Computed values

compound; case; method; remark; result
clean Mo(110) surface after addition of 1.2 N/nm²; recoil ejection of MoN from the surface, kick along the outward normal to the group MoN as a whole with ligands that it shared with its neighbours, which has 10 Mo-Mo and 3 N-Mo bonds to the surface and whose Mo lies 1.10 Å below the highest atom, 0.84 nm² cell at 0 K; RPBE on r2SCAN geometries; the same calculation in r2SCAN missed its lab check on differences between elements' cohesive energies; frozen-geometry removal energy E_rem of neutral MoN 11.62 eV
initially bare monoclinic HfO2(-111), then modified (O replaced by 2 Br: 3.1 per nm²); recoil ejection of Hf from the surface, kick along the outward normal to the Hf atom, which has 5 Hf-O and 2 Hf-Br bonds to the surface and lies 2.43 Å below the highest atom, 1.31 nm² cell at 0 K; r2SCAN+rVV10 on r2SCAN geometries; not checked against measurements; energy cost of removing a neutral hafnium atom with all atomic positions fixed 23.64 eV